DFT results

crystal, space group, functional, remark, result
Mn3C2, R-3c, r²SCAN, "metallic, and in good metals electrons carry most of the heat", bulk modulus divided by modulus of rigidity 2.22; longitudinal sound velocity vL 7.66 km/s; sound velocity vT (shear mode) 4.06 km/s; vm 4.54 km/s; Debye temperature (ΘD) 637 K; amorphous limit of the lattice thermal conductivity 2.0 W/m·K
hexagonal carbon, P6/mmm, r²SCAN+rVV10, -, C_abs/V of a small sphere in water (400–700 nm) 9.6 μm²/μm³; C_abs/V of a small sphere in water (700–1350 nm) 5.0 μm²/μm³
monoclinic Li₂Cu₂S₃O₁₂, C2/c, r²SCAN+U, -, mean Li Bader volume 3.3 Å^3; mean Cu Bader volume 9.5 Å^3; mean S Bader volume 3.5 Å^3; mean O Bader volume 15.0 Å^3
monoclinic Y₉LaSi₈, P2₁, r²SCAN, -, magnetisation μ0M 0.081 T; degree of spin polarisation at the Fermi energy 30 %
orthorhombic Fe₄Co₄Sr₈O₂₃, Imm2, HSE06, -, theoretical Eg (one spin channel) 1.22 eV
ZnFeVO4, C2/m, r²SCAN+U, -, Zn 3d orbital occupancy per atom 9.9; DOS-weighted average of E − E_VBM over occupied Zn 3d states -6.01 eV; Fe 3d orbital occupancy per atom 5.7; DOS-weighted average of E − E_VBM over occupied Fe 3d states -6.97 eV; V 3d orbital occupancy per atom 3.1; DOS-weighted average of E − E_VBM over occupied V 3d states -2.57 eV
orthorhombic TcCeH₄, Ama2, r²SCAN shifted to the HSE06 gap, -, theoretical blueshift of the absorption onset from the bandgap 0.34 eV; threshold energy for direct absorption of 10 per micrometer 2.21 eV; α_direct at λ = 589 nm 0.00 per μm; limiting efficiency of a 0.5-micrometre-thick solar cell based on the direct absorption spectrum 16.4 %
tetragonal Co₄Gd₈Ba₅O₂₁, I4/m, HSE06, -, theoretical E_gap 3.64 eV
tetragonal SnNbHf₂, P4/mmm, r²SCAN, -, N(EF) with SOC 0.64 per eV per atom
tetragonal ScSr₂O₃Br, P4/nmm, r²SCAN+rVV10, -, theoretical minimum direct band gap 4.81 eV
tetragonal AlInAg₂Pd₂Ti₂, P4̄m2, r²SCAN, -, mean Ti Bader volume 10.8 Å^3; mean Pd Bader volume 21.7 Å^3; mean Ag Bader volume 19.5 Å^3; mean In Bader volume 18.4 Å^3; mean Al Bader volume 8.9 Å^3
monoclinic CaLi₂GeBr₆, C2/c, HSE06, -, theoretical minimum direct band gap 4.46 eV; theoretical band gap with SOC 4.41 eV